We ran HSE06 with independent particles on K2Ga3 (I4/mmm) (wavelength: 589) and found that its absorption coefficient at 589 nm on HSE06's bands is 50.66 per μm and its electronic permittivity by independent particles on HSE06's bands is 14.61.
We ran HSE06 with independent particles on BaSrTi2O6 (P4/mmm) (wavelength: 589) and found that its absorption coefficient at 589 nm on HSE06's bands is 0 per μm, its electronic permittivity by independent particles on HSE06's bands is 4.82 and its Abbe number on HSE06's bands is 19.5. As measured, Ba0.5Sr0.5TiO3 (alloy, Pm-3m) has an electronic permittivity of 5.37 (298 K, square of refractive index, film deposited at 0% OMR, refractive index squared).
We ran HSE06 with independent particles on RhBO3 (R-3c) (wavelength: 589) and found that its absorption coefficient at 589 nm on HSE06's bands is 0 per μm, its electronic permittivity by independent particles on HSE06's bands is 4.90 and its Abbe number on HSE06's bands is 17.8.
When Bi2TiO5 (Cmc21) (wavelength: 589) is calculated with HSE06 with independent particles, the absorption coefficient at 589 nm on HSE06's bands is 0 per μm, the electronic permittivity by independent particles on HSE06's bands is 4.63 and the Abbe number on HSE06's bands is 24.6.
We ran HSE06 with independent particles on Ta2O5 (Pmmn) (wavelength: 589) and found that its absorption coefficient at 589 nm on HSE06's bands is 0 per μm, its electronic permittivity by independent particles on HSE06's bands is 4.09 and its Abbe number on HSE06's bands is 26.8. In experiments on Ta2O5 (phase not stated), the electronic permittivity is 4.84 (from refractive index squared).